First-principles data

compound	case	theory	remark	infrared intensity lost (per cell, as that of one line of the same height) [km/mol]
α-cristobalite SiO2(101) slab bearing 4.9 single silanols (≡Si-OH) per square nanometer of surface	loss peak (mostly the Si-O stretch of O bonded to Al and Si) in the infrared difference spectrum (after less before, reacting groups only, field normal to the surface, 20 cm-1 line width) of the step Al-O-H* + HfCl4 → Al-O-HfCl3* + HCl (earlier: AlMe3 monomer binds at O-H and loses Me as CH4, then H2O replaces the grafted group's Me with OH, releasing CH4 (twice)), cell area 1.6 nm²	r2SCAN+rVV10	not checked against measurements; the product may have lower forms	49